Calculated properties

Ta2NiIr (P4/mmm); DFT-r2SCAN; average QTAIM atomic volume of Ta 13.6 Å³; average QTAIM atomic volume of Ni 12.8 Å³; average QTAIM atomic volume of Ir 19.9 Å³
TiNi (I4/mmm); DFT-r2SCAN; Ti 3d partial density of states at the Fermi level per eV per Ti atom 1.17; Ni 3d partial density of states at the Fermi level per eV per Ni atom 0.55
GaPuO4(OH)2 (P-1); DFT-r2SCAN; E_form -1.81 eV atom⁻¹
CaAg10Zn2 (Fmmm); DFT-r2SCAN; closest Ag–Ag contact distance 2.67 angstrom; Ag–Zn nearest-neighbor distance 2.67 angstrom; closest Zn–Zn contact distance 2.67 angstrom; Ca–Ag nearest-neighbor distance 3.31 angstrom
AgTe (C2/m); r²SCAN+rVV10; compression modulus 40 GPa
Ca3NBr3 (P21/m); r²SCAN+rVV10; effective hole mass parallel to b 14 m0; hole effective mass at 4° from the a* axis 30 m0
AgBi3O6 (P21/c); DFT-r2SCAN; per-atom electron population of the occupied O(2p) states 5.0; occupied O 2p band center relative to the valence band maximum -2.88 eV
C6H4F2O (P212121); r²SCAN + spin-orbit coupling; r2SCAN band gap with spin-orbit coupling 4.53 eV
C11H9N3O2S (P21); r²SCAN+rVV10; convex hull distance ΔE_hull 389 meV/atom; cohesive energy 4.94 eV atom⁻¹; density ρ 1.49 g/cm3
Mg2PtAl3 (P63/mmc); DFT-r2SCAN; stiffness coefficient c11 168 GPa; stiffness coefficient c12 65.3 GPa; stiffness coefficient c13 56.3 GPa; stiffness coefficient c33 234 GPa; stiffness coefficient c44 59.9 GPa
Al6Am4O12Se (I-43m); DFT-r2SCAN; E_form -3.08 eV atom⁻¹
ZrTaFeRu (P4mm); DFT-r2SCAN; per-atom electron population of the occupied Ru(4d) states 7.3; normalized first moment of the occupied Ru 4d projected density of states about E_F -3.04 eV
Li2PuN2 (P-3m1); DFT-r2SCAN; DOS at the Fermi level 0.15 per eV per atom
Hf3Te4 (P63/m); r²SCAN+rVV10; ρ × λ (worst axis) 94.3 ×10⁻¹⁶ Ω m²
SrCa3Pd8 (R3m); DFT-r2SCAN; mean interband ε″ (800–2500 nm) 34
Ba3Au4Ge4 (Immm); DFT-r2SCAN; Ba 5d partial density of states at the Fermi level per eV per Ba atom 0.54; Au 5d partial density of states at the Fermi level per eV per Au atom 0.13; Ge 4s partial density of states at the Fermi level per eV per Ge atom 0.024; Ge 4p partial density of states at the Fermi level per eV per Ge atom 0.68